Simulation summary

formula; space group; functional; density of electronic states g(E) within roughly 0.2 eV on either side of the Fermi level [states/eV per atom]; mean Fermi speed [10⁵ m/s]
AlZr; Pm-3m; DFT (PBEsol); 1.120; 3.433